DFT results

## amorphous In-Zn-O with In:Zn = 5:1, O atom (bonded to 3 In and 1 Zn; 3.18 Å from the defect) at interstitial H (charge -1; as H on metal; nearest metals In at 1.9 Å, In at 2.0 Å, Zn at 2.7 Å, In at 2.9 Å and In at 3.5 Å)
DFT (r2SCAN) results
remark: not checked against measurements; a learned potential made the glass; usually not the lowest form at this charge; includes a lasting rearrangement of the glass; without the cell's charged background, about 0.2 eV higher per unit of positive charge; with the core hole its sign may differ
initial-state O 1s core-level binding energy shift relative to the O average in the defect-free film: -0.21 eV
initial-state ΔBE(O 1s) vs. the same atom without the defect: 0.23 eV

## amorphous In-Ga oxide (In:Ga = 2:1), O atom (bonded to 4 In; 3.78 Å from the defect) at interstitial H (charge -1; as a hydroxyl; nearest metals In at 2.4 Å, Ga at 2.4 Å, In at 2.6 Å, In at 2.6 Å and In at 3.1 Å)
DFT (r2SCAN) results
remark: not checked against measurements; a learned potential made the glass; metals trap two of the electrons, and in HSE06 such forms are almost never as stable as charge +1; includes a lasting rearrangement of the glass; without the cell's charged background, about 0.2 eV higher per unit of positive charge; with the core hole its sign may differ
initial-state O 1s core-level binding energy shift relative to the O average in the defect-free film: 0.02 eV
initial-state ΔBE(O 1s) vs. the same atom without the defect: -0.03 eV

## amorphous In-Ga-O with In:Ga = 1:5, O atom (bonded to 3 Ga; 3.25 Å from the defect) at an O vacancy (charge +2; the missing O was bonded to 3 Ga; nearest metals Ga at 1.8 Å, Ga at 1.9 Å, Ga at 3.3 Å, Ga at 3.5 Å and Ga at 3.6 Å)
DFT (r2SCAN) results
remark: not checked against measurements; a learned potential made the glass; includes a lasting rearrangement of the glass; without the cell's charged background, about 0.2 eV higher per unit of positive charge; with the core hole its sign may differ
initial-state O 1s core-level binding energy shift relative to the O average in the defect-free film: 0.10 eV
initial-state ΔBE(O 1s) vs. the same atom without the defect: 0.01 eV

## amorphous oxide with a metal composition of In:Ga:Zn = 3:1:1, O atom (bonded to 1 In, 1 Ga and 1 Zn; 3.24 Å from the defect) at an O vacancy with one H 3.9 Å away (charge -1; as H on metal; the missing O was bonded to 2 In and 1 Zn; the metals nearest to the vacant site are Ga at 1.1 Å, Zn at 1.8 Å, Zn at 2.0 Å, In at 3.3 Å and Zn at 3.4 Å)
DFT (r2SCAN) results
remark: not checked against measurements; a learned potential made the glass; it may ionize in a larger cell; metals trap two of the electrons, and in HSE06 such forms are almost never as stable as charge +1; without the cell's charged background, about 0.2 eV higher per unit of positive charge; with the core hole its sign may differ
initial-state O 1s core-level binding energy shift relative to the O average in the defect-free film: -0.09 eV
initial-state ΔBE(O 1s) vs. the same atom without the defect: 0.01 eV

## melt-quenched amorphous InGaZnO₄ (quench rate 3 K/ps), O atom (bonded to 2 Ga and 1 Zn; 2.56 Å from the defect) at interstitial H (charge +1; as a hydroxyl; nearest metals Ga at 2.3 Å, Ga at 2.6 Å, In at 2.8 Å, Zn at 2.9 Å and In at 3.0 Å)
DFT (r2SCAN) results
remark: not checked against measurements; a learned potential made the glass; includes a lasting rearrangement of the glass; without the cell's charged background, about 0.2 eV higher per unit of positive charge; with the core hole its sign may differ
initial-state O 1s core-level binding energy shift relative to the O average in the defect-free film: -0.07 eV
initial-state ΔBE(O 1s) vs. the same atom without the defect: -0.25 eV

## amorphous oxide with a metal composition of In:Ga:Zn = 2:1:1, O atom (bonded to 3 Ga; 3.51 Å from the defect) at an O vacancy (charge +2; the missing O was bonded to 2 Ga and 1 Zn; nearest metals Ga at 1.8 Å, Zn at 1.9 Å, Ga at 2.7 Å, Ga at 2.7 Å and Ga at 3.4 Å)
DFT (r2SCAN) results
remark: not checked against measurements; a learned potential made the glass; without the cell's charged background, about 0.2 eV higher per unit of positive charge; with the core hole its sign may differ
initial-state O 1s core-level binding energy shift relative to the O average in the defect-free film: 0.32 eV
initial-state ΔBE(O 1s) vs. the same atom without the defect: -0.12 eV

## amorphous Ga-Zn oxide (Ga:Zn = 1:1), O atom (bonded to 3 Ga; 3.76 Å from the defect) at an O vacancy holding one H (charge +1; as H on metal; the missing O was bonded to 1 Ga and 2 Zn; nearest metals Zn at 2.0 Å, Ga at 2.1 Å, Zn at 2.3 Å, Ga at 2.9 Å and Ga at 3.2 Å)
DFT (r2SCAN) results
remark: not checked against measurements; a learned potential made the glass; without the cell's charged background, about 0.2 eV higher per unit of positive charge; with the core hole its sign may differ
initial-state O 1s core-level binding energy shift relative to the O average in the defect-free film: -0.26 eV
initial-state ΔBE(O 1s) vs. the same atom without the defect: -0.04 eV

## amorphous oxide with a metal composition of In:Ga:Zn = 3:2:1, O atom (bonded to 2 In and 1 Ga; 2.70 Å from the defect) at interstitial H (charge -1; as H on metal; nearest metals In at 1.8 Å, In at 1.9 Å, In at 2.7 Å, In at 3.0 Å and Zn at 3.2 Å)
DFT (r2SCAN) results
remark: not checked against measurements; a learned potential made the glass; usually not the lowest form at this charge; without the cell's charged background, about 0.2 eV higher per unit of positive charge; with the core hole its sign may differ
initial-state O 1s core-level binding energy shift relative to the O average in the defect-free film: -0.21 eV
initial-state ΔBE(O 1s) vs. the same atom without the defect: -0.11 eV

## amorphous In-Ga-O with In:Ga = 1:2, O atom (bonded to 1 In and 2 Ga; 2.82 Å from the defect) at an O vacancy holding one H (charge +1; as H on metal; the missing O was bonded to 2 In and 1 Ga; nearest metals Ga at 1.7 Å, In at 2.1 Å, In at 2.3 Å, Ga at 3.4 Å and Ga at 3.5 Å)
DFT (r2SCAN) results
remark: not checked against measurements; a learned potential made the glass; without the cell's charged background, about 0.2 eV higher per unit of positive charge; with the core hole its sign may differ
initial-state O 1s core-level binding energy shift relative to the O average in the defect-free film: 0.19 eV
initial-state ΔBE(O 1s) vs. the same atom without the defect: 0.41 eV

## amorphous Ga-Zn-O with Ga:Zn = 2:1, O atom (bonded to 1 Ga and 2 Zn; 3.21 Å from the defect) at interstitial H (charge -1; as a hydroxyl; nearest metals Zn at 2.3 Å, Ga at 2.4 Å, Ga at 2.5 Å, Ga at 2.7 Å and Ga at 2.8 Å)
DFT (r2SCAN) results
remark: not checked against measurements; a learned potential made the glass; metals trap two of the electrons; includes a lasting rearrangement of the glass; without the cell's charged background, about 0.2 eV higher per unit of positive charge; with the core hole its sign may differ
initial-state O 1s core-level binding energy shift relative to the O average in the defect-free film: -0.12 eV
initial-state ΔBE(O 1s) vs. the same atom without the defect: 0.14 eV

## amorphous oxide with a metal composition of In:Ga:Zn = 5:1:3, O atom (bonded to 2 In, 1 Ga and 1 Zn; 2.63 Å from the defect) at an O vacancy holding one H (charge -1; as H on metal; the missing O was bonded to 2 In, 1 Ga and 1 Zn; nearest metals Ga at 1.8 Å, In at 2.1 Å, In at 2.2 Å, Zn at 2.2 Å and In at 3.5 Å)
DFT (r2SCAN) results
remark: not checked against measurements; a learned potential made the glass; it may ionize in a larger cell; metals trap two of the electrons, and in HSE06 such forms are almost never as stable as charge +1; without the cell's charged background, about 0.2 eV higher per unit of positive charge; with the core hole its sign may differ
initial-state O 1s core-level binding energy shift relative to the O average in the defect-free film: 0.55 eV
initial-state ΔBE(O 1s) vs. the same atom without the defect: -0.08 eV

## amorphous Ga-Zn oxide (Ga:Zn = 5:1), O atom (bonded to 3 Ga; 2.67 Å from the defect) at an O vacancy (charge 0; the missing O was bonded to 2 Ga and 1 Zn; nearest metals Ga at 1.6 Å, Ga at 1.7 Å, Zn at 2.6 Å, Ga at 3.0 Å and Ga at 3.3 Å)
DFT (r2SCAN) results
remark: not checked against measurements; a learned potential made the glass; with the core hole its sign may differ
initial-state O 1s core-level binding energy shift relative to the O average in the defect-free film: 0.36 eV
initial-state ΔBE(O 1s) vs. the same atom without the defect: -0.08 eV

## amorphous In-Zn oxide (In:Zn = 1:2), O atom (bonded to 4 Zn; 2.95 Å from the defect) at interstitial H (charge -1; as a hydroxyl; nearest metals Zn at 2.2 Å, Zn at 2.4 Å, Zn at 2.5 Å, Zn at 2.5 Å and Zn at 2.6 Å)
DFT (r2SCAN) results
remark: not checked against measurements; a learned potential made the glass; it may ionize in a larger cell; metals trap two of the electrons, and in HSE06 such forms are almost never as stable as charge +1; includes a lasting rearrangement of the glass; without the cell's charged background, about 0.2 eV higher per unit of positive charge; with the core hole its sign may differ
initial-state O 1s core-level binding energy shift relative to the O average in the defect-free film: 0.05 eV
initial-state ΔBE(O 1s) vs. the same atom without the defect: 0.12 eV

## amorphous In-Ga-O with In:Ga = 1:1, O atom (bonded to 1 In and 2 Ga; 3.20 Å from the defect) at an O vacancy (charge +2; the missing O was bonded to 2 In and 1 Ga; nearest metals In at 2.3 Å, In at 2.4 Å, Ga at 3.3 Å, In at 3.4 Å and In at 3.6 Å)
DFT (r2SCAN) results
remark: not checked against measurements; a learned potential made the glass; without the cell's charged background, about 0.2 eV higher per unit of positive charge; with the core hole its sign may differ
initial-state O 1s core-level binding energy shift relative to the O average in the defect-free film: 0.23 eV
initial-state ΔBE(O 1s) vs. the same atom without the defect: -0.20 eV

## amorphous Ga2O3, O atom (of a hydroxyl; neighbours Ga at 1.88 Å (which has 4 O), Ga at 1.93 Å (5 O); H at 0.979 Å; 0.98 Å from the defect) at an O vacancy holding two H (charge +2; as one H on metal and a hydroxyl; the missing O was bonded to 3 Ga; nearest metals Ga at 1.9 Å, Ga at 2.3 Å, Ga at 2.5 Å, Ga at 2.7 Å and Ga at 2.9 Å)
DFT (r2SCAN) results
remark: not checked against measurements; a learned potential made the glass; without the cell's charged background, about 0.2 eV higher per unit of positive charge; with the core hole its sign may differ
initial-state O 1s core-level binding energy shift relative to the O average in the defect-free film: 1.27 eV
initial-state ΔBE(O 1s) vs. the same atom without the defect: 1.26 eV

## amorphous oxide with a metal composition of In:Ga:Zn = 2:3:1, O atom (bonded to 3 Ga; 2.35 Å from the defect) at an O vacancy (charge +2; the missing O was bonded to 2 Ga and 1 Zn; nearest metals Ga at 2.0 Å, Zn at 2.1 Å, Zn at 2.7 Å, Ga at 3.2 Å and Ga at 3.2 Å)
DFT (r2SCAN) results
remark: not checked against measurements; a learned potential made the glass; includes a lasting rearrangement of the glass; without the cell's charged background, about 0.2 eV higher per unit of positive charge; with the core hole its sign may differ
initial-state O 1s core-level binding energy shift relative to the O average in the defect-free film: 1.17 eV
initial-state ΔBE(O 1s) vs. the same atom without the defect: 0.43 eV

## amorphous oxide with a metal composition of In:Ga:Zn = 1:4:1, O atom (bonded to 2 Ga and 1 Zn; 3.00 Å from the defect) at an O vacancy (charge 0; the missing O was bonded to 3 Ga; nearest metals Ga at 2.2 Å, Ga at 2.3 Å, Ga at 2.3 Å, Zn at 2.8 Å and Ga at 3.1 Å)
DFT (r2SCAN) results
remark: not checked against measurements; a learned potential made the glass; includes a lasting rearrangement of the glass; with the core hole its sign may differ
initial-state O 1s core-level binding energy shift relative to the O average in the defect-free film: 0.25 eV
initial-state ΔBE(O 1s) vs. the same atom without the defect: 0.04 eV

## amorphous oxide with a metal composition of In:Ga:Zn = 1:1:2, O atom (bonded to 1 In and 3 Zn; 3.11 Å from the defect) at an O vacancy holding two H (charge +2; as one H on metal and a hydroxyl; the missing O was bonded to 1 In, 1 Ga and 2 Zn; nearest metals Zn at 2.0 Å, Zn at 2.0 Å, In at 2.2 Å, Ga at 2.4 Å and Zn at 3.4 Å)
DFT (r2SCAN) results
remark: not checked against measurements; a learned potential made the glass; without the cell's charged background, about 0.2 eV higher per unit of positive charge; with the core hole its sign may differ
initial-state O 1s core-level binding energy shift relative to the O average in the defect-free film: -0.12 eV
initial-state ΔBE(O 1s) vs. the same atom without the defect: 0.16 eV

## amorphous Ga-Zn-O with Ga:Zn = 1:2, O atom (bonded to 4 Zn; 2.94 Å from the defect) at an O vacancy (charge 0; the missing O was bonded to 1 Ga and 3 Zn; nearest metals Ga at 1.4 Å, Zn at 2.0 Å, Zn at 2.4 Å, Zn at 2.5 Å and Ga at 3.4 Å)
DFT (r2SCAN) results
remark: not checked against measurements; a learned potential made the glass; includes a lasting rearrangement of the glass; with the core hole its sign may differ
initial-state O 1s core-level binding energy shift relative to the O average in the defect-free film: -0.32 eV
initial-state ΔBE(O 1s) vs. the same atom without the defect: -0.09 eV

## amorphous In-Zn-O with In:Zn = 2:1, O atom (bonded to 3 In and 1 Zn; 2.86 Å from the defect) at an O vacancy holding one H (charge -1; as H on metal; the missing O was bonded to 3 In and 1 Zn; nearest metals In at 1.9 Å, In at 2.1 Å, In at 2.6 Å, Zn at 2.7 Å and In at 2.9 Å)
DFT (r2SCAN) results
remark: not checked against measurements; a learned potential made the glass; it may ionize in a larger cell; metals trap two of the electrons, and in HSE06 such forms are almost never as stable as charge +1; without the cell's charged background, about 0.2 eV higher per unit of positive charge; with the core hole its sign may differ
initial-state O 1s core-level binding energy shift relative to the O average in the defect-free film: -0.01 eV
initial-state ΔBE(O 1s) vs. the same atom without the defect: -0.33 eV

## amorphous In-Ga-Zn oxide (In:Ga:Zn = 2:1:3), O atom (bonded to 1 In, 1 Ga and 1 Zn; 2.57 Å from the defect) at an O vacancy holding one H (charge -1; as H on metal; the missing O was bonded to 2 In and 1 Ga; nearest metals In at 1.9 Å, Ga at 1.9 Å, In at 2.4 Å, Zn at 2.6 Å and Zn at 3.3 Å)
DFT (r2SCAN) results
remark: not checked against measurements; a learned potential made the glass; it may ionize in a larger cell; metals trap two of the electrons, and in HSE06 such forms are almost never as stable as charge +1; without the cell's charged background, about 0.2 eV higher per unit of positive charge; with the core hole its sign may differ
initial-state O 1s core-level binding energy shift relative to the O average in the defect-free film: 0.17 eV
initial-state ΔBE(O 1s) vs. the same atom without the defect: -0.06 eV

## amorphous Ga-Zn-O with Ga:Zn = 1:5, O atom (neighbours Ga at 1.92 Å (which has 3 O), Zn at 1.92 Å (4 O), Zn at 2.11 Å (4 O), Zn at 2.16 Å (5 O); 2.72 Å from the defect) at an O vacancy holding one H (charge -1; as H on metal; the missing O was bonded to 1 Ga and 2 Zn; nearest metals Ga at 1.5 Å, Zn at 1.5 Å, Zn at 1.9 Å, Zn at 3.1 Å and Zn at 3.2 Å)
DFT (r2SCAN) results
remark: not checked against measurements; a learned potential made the glass; it may ionize in a larger cell; metals trap two of the electrons, and in HSE06 such forms are almost never as stable as charge +1; without the cell's charged background, about 0.2 eV higher per unit of positive charge; with the core hole its sign may differ
initial-state O 1s core-level binding energy shift relative to the O average in the defect-free film: -0.18 eV
initial-state ΔBE(O 1s) vs. the same atom without the defect: -0.40 eV

## amorphous oxide with a metal composition of In:Ga:Zn = 5:1:6, O atom (bonded to 2 In and 2 Zn; to 3 In and 1 Zn without the defect; 3.18 Å from the defect) at an O vacancy holding one H (charge -1; as H on metal; the missing O was bonded to 4 Zn; nearest metals Zn at 1.8 Å, Zn at 1.9 Å, Zn at 2.1 Å, Zn at 2.1 Å and Ga at 3.5 Å)
DFT (r2SCAN) results
remark: not checked against measurements; a learned potential made the glass; it may ionize in a larger cell; metals trap two of the electrons, and in HSE06 such forms are almost never as stable as charge +1; without the cell's charged background, about 0.2 eV higher per unit of positive charge; with the core hole its sign may differ
initial-state O 1s core-level binding energy shift relative to the O average in the defect-free film: -0.09 eV
initial-state ΔBE(O 1s) vs. the same atom without the defect: 0.28 eV

## amorphous In-Ga-Zn oxide (In:Ga:Zn = 10:1:1), O atom (bonded to 4 In; 3.83 Å from the defect) at an O vacancy holding two H (charge +2; as one H on metal and a hydroxyl; the missing O was bonded to 2 In and 1 Ga; nearest metals Ga at 1.8 Å, In at 2.0 Å, In at 2.3 Å, In at 3.2 Å and In at 3.5 Å)
DFT (r2SCAN) results
remark: not checked against measurements; a learned potential made the glass; without the cell's charged background, about 0.2 eV higher per unit of positive charge; with the core hole its sign may differ
initial-state O 1s core-level binding energy shift relative to the O average in the defect-free film: -0.30 eV
initial-state ΔBE(O 1s) vs. the same atom without the defect: 0.10 eV